Computed values

BeO (F-43m), +3% biaxial strain in the (001) plane, other dimensions held | DD-r2SCANH | calculated band gap 10.21 eV [measured: unstrained BeO (P63mc): band gap = 10.4 eV]
ScZr3 (P4/mmm), on the lattice of YZr3 | vdW-DF-cx | calculated band gap 0.00 eV
MgHgZn₂Se₄ (No. 160) | HSE06 | calculated band gap 1.32 eV
CaAgSCl (R-3m), on the lattice of CaAgSeCl | HSE06+D3 | calculated band gap 2.88 eV
AgCr₂BiCl₈ (No. 97) | HSE06 (remark: not the ground state) | calculated band gap 3.22 eV
Ag3AlGa2S6 (P31m) | HSE06 | calculated band gap 2.06 eV
Cu2NiCo (P4/mmm) | LDA (VWN) | calculated band gap 0.00 eV
ordered In₀.₁₂₅Ga₀.₈₇₅As (No. 160) | HSE12s | calculated band gap 1.00 eV
orthorhombic PtSi (Pnma) | HSE06 | calculated band gap 0.00 eV [measured: band gap = 0 eV (B31, a metal, no gap)]
Sr₂YScAg₂Se₆ (No. 8) | HISS+SOC | calculated band gap 1.62 eV
AlSn₃Cu₂ (No. 42), [010] axis strained uniaxially by -3.6% | HSE06 | calculated band gap 0.00 eV
PbSiO₄ (No. 65) | HSE06 | calculated band gap 1.68 eV
RbAsTe₂ (No. 160) | PBEsol | calculated band gap 0.70 eV
TiTaWMo (No. 47) | PBEsol | calculated band gap 0.00 eV
Na₂HgTe₂ (No. 139) | HSEsol | calculated band gap 1.55 eV
Ga2AsSb (P3m1), at 4 GPa | HSE06 | calculated band gap 0.31 eV [measured: GaAs0.5Sb0.5 (alloy, F-43m) at ambient pressure: band gap = 0.81 eV]